First-principles data

crystal & system & functional & remark & shortest bond length Al-Ni [Å] & longest bond length Al-Ni [Å] & shortest bond length Al-Al [Å] & longest bond length Al-Al [Å] & bond length Al-Br (to the adsorbate) [Å] \\
\hline
bare NiAl(110) & surface Al atom (bonded to 6 Ni and 4 Al, and to Br of the adsorbate; level with the adsorbate-free surface's top heavy atom) beside reacted HBr (split into Br (on Al and Ni) and H (on Ni)), coverage 1.08 per nm² & r2SCAN+rVV10 & other products may be lower & 2.41 & 2.60 & 2.82 & 2.98 & 2.53 \\